{"formula": "MgSnP", "sg": "P4/nmm", "xc": "r²SCAN+SOC", "mean density of states in a window of roughly ±0.2 eV centred on EF [states/eV per atom]": 0.229}
{"formula": "Pt3Cu2Al3", "sg": "P4mm", "case": "Cu_{Al} (q = 0) defect (next to 6 Al, 4 Cu and 2 Pt), 32-atom supercell, referenced to the pure elements", "xc": "MACE-MPA-0 (machine-learned potential)", "E_f [eV]": 0.40}
{"formula": "europium thiosilicate", "sg": "P21/m", "case": "Lu_{Eu} defect (site 2 of 2), doped with 12.5% lutetium", "xc": "SOGGA", "calculated energy gap between occupied and unoccupied states [eV]": 0.000}
{"formula": "MnAu2Ag", "sg": "I-4m2", "case": "(100) surface plane, d_slab = 4.0 Å", "xc": "PBEsol", "WF [eV]": 4.71}
{"formula": "δ-Al3Ni2", "case": "Mo_{Al} defect (6-fold site), 1 of 18 replaced", "xc": "HSE06", "mean density of states in a window of roughly ±0.4 eV centred on EF [states/eV per atom]": 0.259}
{"formula": "antimony oxysulfide", "sg": "Cmc21", "case": "(110) surface plane, d_slab = 11.1 Å", "xc": "HSE06", "ionization energy [eV]": 6.07}
{"formula": "ScRhGe", "sg": "Pnma", "case": "Hf_{Sc} defect, 1 of 8 replaced", "xc": "WC", "mean density of states in a window of roughly ±0.4 eV centred on EF [states/eV per atom]": 0.510}
{"formula": "KZnP", "sg": "P63/mmc", "case": "(11-20) surface plane, d_slab = 4.0 Å", "xc": "HISS", "ionization energy [eV]": 3.38}